[ωB97M-V/SMD//B3LYP-D4] aqueous cleavage of the Si-Si bond of Si(AsH2)(SiH3)(OH)-SiH3 (a cluster model of silicon with arsenic) by OH⁻, microsolvated by 3 extra waters, 1 mol/L etchant, associative route (remark: this method missed its lab check; the change with temperature is unreliable): ΔG‡(80 °C, largest rise from reactants or any earlier minimum) = 56.9 kJ/mol, base-10 logarithm of the per-bond Eyring rate in s⁻¹ at 80 °C and an etchant concentration of 1 mol L⁻¹ = 4.4
[PBEsol] Σ19 (331)[1-10] symmetric tilt grain boundary in fluorite NiSi2 (remark: not checked against measurements): work of separation per unit area = 2.07 J/m²
[ωB97M-V/SMD//B3LYP-D4 with 12 explicit outer waters and a learned potential's vibrations] aqueous conversion of [FeF(OH)(H2O)4] (octahedral, quintet) to [FeF(OH)(H2O)3] (square pyramidal, quintet), water in the balanced reaction taken as liquid (remark: not checked against measurements; unsure by about 10 kJ/mol): Gibbs energy change under standard-state conditions at 25 °C = 21.0 kJ/mol
[PW6B95-D3(BJ)//ωB97X-D3(BJ)] the gas-phase abstraction GeCl4 + SiH3 → GeCl3 + SiH3Cl (remark: the same calculation in ωB97M-V missed its lab check on activation energies): enthalpy barrier at 298 K with respect to the free reactants on the doublet potential energy surface = 8.4 kJ/mol